Simulation summary

compound  case  functional  remark  result
amorphous phase of GeO2  reaction Ge-O + HBr → Ge-Br + H-O of one molecule with one Ge-O bond, one bond chosen as representative, 1.76 Å long, coordination 4 O at the attacked Ge and 2 Ge at the leaving O, angle at that O 116°  transition-state theory on r²SCAN+rVV10  not checked against measurements; a learned potential made the glass; may be several orders of magnitude too high; the highest of 2 saddles; rough, as the saddle's unstable mode wasn't resolved; the attacked bond doesn't fully break; no tunnelling or back reaction  log10 of the rate constant in s⁻¹ (once the molecule is beside the bond, 25 °C) 1.4; log10 of the rate per bond in s⁻¹ (in equilibrium with the gas at 1 bar, 25 °C) -5.7
H diffusion into the Rh(100) surface  weakest-bound adatom at 10.4 H/nm² coverage (6 per cell), other adatoms staying on the surface, most stable surface site → most stable site within 2.15 Å below the surface, tunneling neglected  BEEF-vdW + harmonic transition-state theory on rescaled rev-vdW-DF2 geometries and vibrations  not checked against measurements; the saddle leads to a state with another adatom moved  log10 of the rate constant in s⁻¹ (200 °C) 2.7; log10 of the rate constant in s⁻¹ (300 °C) 4.5; log10 of the rate constant in s⁻¹ (400 °C) 5.8
F penetration into γ-TiAl through its Al-terminated (110) surface  indices of the four-atom cell, the most weakly bound atom of an adsorbed layer of 4.4 F atoms/nm² (3 per cell), with the others left on the surface, from its most stable site on the surface to that up to 2.15 Å deep  rev-vdW-DF2 + harmonic transition-state theory  not checked against measurements; the saddle leads to a state with another adatom moved  log10 of the rate constant in s⁻¹ (200 °C) -13.7; log10 of the rate constant in s⁻¹ (300 °C) -9.1; log10 of the rate constant in s⁻¹ (400 °C) -5.9
outward diffusion of H at the Si/Ti-terminated TiSi(210) surface  axes b < c < a, 1.0 H atoms/nm², from its most stable site up to 2.15 Å deep to that on the surface, no tunneling  r²SCAN+rVV10 + harmonic transition-state theory on rescaled rev-vdW-DF2 geometries and vibrations  not checked against measurements  log10 of the rate constant in s⁻¹ (200 °C) 8.3; log10 of the rate constant in s⁻¹ (300 °C) 9.2; log10 of the rate constant in s⁻¹ (400 °C) 9.8
outward diffusion of O at the Ti(0001) surface  1.9 O atoms/nm², from its most stable site up to 2.15 Å deep to that on the surface  RPBE + harmonic transition-state theory on rescaled rev-vdW-DF2 geometries and vibrations  the same calculation in rev-vdW-DF2 missed its lab check; magnetic, but relaxed without spin  log10 of the rate constant in s⁻¹ (200 °C) 5.2; log10 of the rate constant in s⁻¹ (300 °C) 6.6; log10 of the rate constant in s⁻¹ (400 °C) 7.6
sulfur in-diffusion at the stepped Ru(10-15) surface  S coverage 1.0 atoms/nm², from the most stable surface site to the most stable subsurface site up to 2.15 Å deep  RPBE + harmonic transition-state theory on rescaled rev-vdW-DF2 geometries and vibrations  not checked against measurements; the saddle leads to a state with a displaced host atom  log10 of the rate constant in s⁻¹ (200 °C) -36.2; log10 of the rate constant in s⁻¹ (300 °C) -27.8; log10 of the rate constant in s⁻¹ (400 °C) -21.8
inward diffusion of N at the Si-terminated C49-TiSi2(021) surface  axes a < c < b, 1.2 N atoms/nm², from its most stable site on the surface to that up to 2.37 Å deep  RPBE + harmonic transition-state theory on rescaled rev-vdW-DF2 geometries and vibrations  not checked against measurements; the real surface would probably be partly covered by its own adatoms  log10 of the rate constant in s⁻¹ (200 °C) -13.9; log10 of the rate constant in s⁻¹ (300 °C) -9.2; log10 of the rate constant in s⁻¹ (400 °C) -5.9
outward diffusion of H at the Si-terminated Mo3Si(110) surface  the most weakly bound atom of an adsorbed layer of 10.3 H atoms/nm² (7 per cell), with the others left on the surface, from its most stable site 2.15 to 4.3 Å deep to that up to 2.15 Å deep, no tunneling  RPBE + harmonic transition-state theory on rescaled rev-vdW-DF2 geometries and vibrations  not checked against measurements  log10 of the rate constant in s⁻¹ (200 °C) 10.0; log10 of the rate constant in s⁻¹ (300 °C) 10.6; log10 of the rate constant in s⁻¹ (400 °C) 11.0
outward diffusion of O at the TiN(100) surface  1.4 at./nm² of O, subsurface-to-surface migration between the most stable sites, starting depth up to 2.15 Å  r²SCAN+rVV10 + harmonic transition-state theory on rescaled rev-vdW-DF2 geometries and vibrations  not checked against measurements; a host atom moved far off its site  log10 of the rate constant in s⁻¹ (200 °C) 12.1; log10 of the rate constant in s⁻¹ (300 °C) 12.2; log10 of the rate constant in s⁻¹ (400 °C) 12.3
organosilicate glass (SiCOH) with CH3/Si = 1 (Si22C22O33H66 model)  reaction Si-O + CH3OH → Si-OCH3 + H-O of one molecule with one Si-O bond, one typical bond, r = 1.62 Å, θ(Si–O–Si) = 132°, nearest neighbors of attacked Si: 3 O and 1 C, of leaving O: 2 Si  transition-state theory on r²SCAN+rVV10  not checked against measurements; the glass is a bond-switching model; may be several orders of magnitude too high; no tunnelling or back reaction  log10 of the rate constant in s⁻¹ (once the molecule is beside the bond, 25 °C) -20.5; log10 of the rate per bond in s⁻¹ (in equilibrium with the gas at 1 bar, 25 °C) -20.6
nitrogen in-diffusion at the stepped Ir(211) surface  most weakly bound N adatom at a coverage of 5.5 atoms/nm² (4 per cell), the rest remaining adsorbed, from its most stable surface site to its most stable subsurface site within 2.15 Å of the surface  rev-vdW-DF2 + harmonic transition-state theory  not checked against measurements; metastable, as a structure with two adatoms bonded lies lower  log10 of the rate constant in s⁻¹ (200 °C) -9.2; log10 of the rate constant in s⁻¹ (300 °C) -5.4; log10 of the rate constant in s⁻¹ (400 °C) -2.7
indiffusion of atomic boron at the aluminum/ruthenium-terminated RuAl(110) surface  B areal density 1.3 nm⁻², from the energetically preferred site in the top 2.15 Å to that 2.15–4.3 Å below the surface  RPBE + harmonic transition-state theory on rescaled rev-vdW-DF2 geometries and vibrations  not checked against measurements  log10 of the rate constant in s⁻¹ (200 °C) -1.2; log10 of the rate constant in s⁻¹ (300 °C) 1.3; log10 of the rate constant in s⁻¹ (400 °C) 3.1